DFT results

According to GGA-PBEsol, B1 tantalum(IV) carbide ((110) biaxial strain, ε = +1.6%) (remark: doubtful) has an energy relative to the unstrained cell of 11.39 meV/atom. At the PET-OMAD-S (machine-learned potential) level, Sr2MgAlIn2 (Cm) (+2.25% uniaxial strain along [010]) shows an energy relative to the unstrained cell of 2.204 meV/atom and a uniaxial stress, positive in tension of 1.288 GPa. According to EAM (force field), face-centered cubic gold (uniaxial [001] strain of +3%) has an energy relative to the unstrained cell of 3.131 meV/atom and a uniaxial stress, positive in tension of 2.353 GPa. At the mBEEF level, Al₂ScYN₄ (P2/m) (+3.6% equibiaxial strain in (001), other strain components zero) shows an energy relative to the unstrained cell of 42.60 meV/atom and a mean in-plane stress, positive in tension of 17.25 GPa. At the r2SCAN meta-GGA level, strontium hexafluoroplumbate(IV) (R3̄) (shear strain of +6.75% between the [11̄00] and [112̄0] directions) shows an energy relative to the unstrained cell of 2.742 meV/atom. At the r2SCAN meta-GGA level, wurtzite beryllium monoxide (uniaxial [11̄00] strain of +2%) shows an energy relative to the unstrained cell of 3.509 meV/atom and a uniaxial stress, positive in tension of 8.177 GPa. According to DFT-LDA, InSiTe3 (P-31m) (-2.4% uniaxial strain along [1-100]) has an energy relative to the unstrained cell of 4.079 meV/atom and a uniaxial stress, positive in tension of -1.876 GPa. At the GGA-PBEsol level, Sr₆S₅Se (C2/m) ((001) biaxial strain, ε = +0.75%) shows an energy relative to the unstrained cell of 0.862 meV/atom and a mean in-plane stress, positive in tension of 0.674 GPa. At the r2SCAN+rVV10 level, α-GeSe (Pnma) (+0.5% uniaxial strain along [010]) shows an energy relative to the unstrained cell of 0.097 meV/atom and a uniaxial stress, positive in tension of 0.259 GPa. At the DFT-LDA level, zinc metagermanate (Amm2) (uniaxial [010] strain of +2%) shows an energy relative to the unstrained cell of 3.621 meV/atom and a uniaxial stress, positive in tension of 4.293 GPa. According to r2SCAN meta-GGA, GaK₄Br₅ (I4) ((001) biaxial strain, ε = +1%) has an energy relative to the unstrained cell of 0.842 meV/atom and a mean in-plane stress, positive in tension of 0.377 GPa. According to optB88-vdW, Zn₂CaP₂ (P3̄m1) (uniaxially strained by +4.5% along [112̄0], zero transverse strain) has an energy relative to the unstrained cell of 16.15 meV/atom and a uniaxial stress, positive in tension of 5.507 GPa. At the DFT-LDA level, SnCdCu₂Te₄ (I4̄2m) (uniaxial [100] strain of +1.5%) shows an energy relative to the unstrained cell of 0.679 meV/atom and a uniaxial stress, positive in tension of 0.556 GPa. According to PET-MAD-S 1.6+D3(BJ) (machine-learned potential), GaAlN2 (P4/mmm) (-3% uniaxial strain along [100]) has an energy relative to the unstrained cell of 12.94 meV/atom and a uniaxial stress, positive in tension of -16.38 GPa. According to rVV10, Mg2BrI3 (Pm) (-3% uniaxial strain along [010]) has an energy relative to the unstrained cell of 4.385 meV/atom and a uniaxial stress, positive in tension of -1.445 GPa. At the PET-OMat-S (machine-learned potential) level, magnesium metasilicate (Ibam) (shear strain of +3.38% between the [001] and [010] directions) shows an energy relative to the unstrained cell of 2.634 meV/atom and a shear stress of 1.718 GPa. At the MACE-MPA-0 (machine-learned potential) level, Ba₄SiGeS₄Se₄ (Pm) (uniaxial [010] strain of -0.75%) shows an energy relative to the unstrained cell of 0.239 meV/atom and a uniaxial stress, positive in tension of -0.337 GPa. According to SevenNet-l3i5+D3(BJ) (machine-learned potential), AlInCu₂Se₄ (I4̄) ((001) biaxial strain, ε = +0.75%) has an energy relative to the unstrained cell of 0.478 meV/atom and a mean in-plane stress, positive in tension of 0.448 GPa. According to PET-OMat-S (machine-learned potential), vanadium tetraphosphide (C2/c) ((100) biaxial strain, ε = -1.6%) has an energy relative to the unstrained cell of 4.617 meV/atom and a mean in-plane stress, positive in tension of -3.101 GPa. According to r2SCAN meta-GGA, Hg₃MgSSe₂Te (Cm) ((100) biaxial strain, ε = +1.2%) has an energy relative to the unstrained cell of 2.077 meV/atom and a mean in-plane stress, positive in tension of 0.946 GPa. At the optB86b-vdW level, Y₃MgN (Pm3̄m) (+3% equibiaxial strain in (001), other strain components zero) shows an energy relative to the unstrained cell of 20.42 meV/atom and a mean in-plane stress, positive in tension of 4.465 GPa. According to PET-OMat-S (machine-learned potential), AlCu₂Ti (Fm3̄m) ((001) biaxial strain, ε = +1.6%) has an energy relative to the unstrained cell of 2.608 meV/atom and a mean in-plane stress, positive in tension of 1.973 GPa. At the EAM (force field) level, Ta2Co (I4/mcm) (-2% biaxial strain in the (110) plane) shows an energy relative to the unstrained cell of 10.38 meV/atom and a mean in-plane stress, positive in tension of -5.426 GPa. According to r2SCAN meta-GGA, ZnMg₃O₄ (P3m1) (uniaxial [0001] strain of -2%) has an energy relative to the unstrained cell of 2.508 meV/atom and a uniaxial stress, positive in tension of -3.244 GPa. At the r2SCAN meta-GGA level, SiGeO₄ (Cc) ((001) biaxial strain, ε = +0.8%) shows an energy relative to the unstrained cell of 0.415 meV/atom and a mean in-plane stress, positive in tension of 0.533 GPa. According to GFN1-xTB (tight binding), Al₂GaP₃ (P3m1) ((0001) biaxial strain, ε = -1.2%) has an energy relative to the unstrained cell of 2.840 meV/atom and a mean in-plane stress, positive in tension of -1.833 GPa. According to GFN1-xTB (tight binding), InAlP2 (P3m1) (-1.5% biaxial strain in the (0001) plane) has an energy relative to the unstrained cell of 4.753 meV/atom and a mean in-plane stress, positive in tension of -2.179 GPa. According to GFN1-xTB (tight binding), 2H-WS2 (P63/mmc) (-4.5% uniaxial strain along [1-100]) (remark: doubtful: it relaxed to a cell whose proportions differ from the given one's by over 8%) has an energy relative to the unstrained cell of 23.61 meV/atom and a uniaxial stress, positive in tension of -10.24 GPa. At the PET-OMat-S (machine-learned potential) level, AgPdY₂ (P4/mmm) ((110) biaxial strain, ε = -1%) shows an energy relative to the unstrained cell of 1.696 meV/atom and a mean in-plane stress, positive in tension of -1.205 GPa. At the r2SCAN+D3(BJ) level, ZrSSe (P2₁/m) (+1.5% equibiaxial strain in (100), other strain components zero) shows an energy relative to the unstrained cell of 5.095 meV/atom and a mean in-plane stress, positive in tension of 2.173 GPa. According to GGA-PBEsol, SrHOI (P6₃mc) ((0001) biaxial strain, ε = -1%) has an energy relative to the unstrained cell of 1.113 meV/atom and a mean in-plane stress, positive in tension of -0.828 GPa. At the PET-OMAD-S (machine-learned potential) level, SiC (P3m1) (+3% uniaxial strain along [11-20], other dimensions held) shows an energy relative to the unstrained cell of 13.19 meV/atom and a uniaxial stress, positive in tension of 13.27 GPa.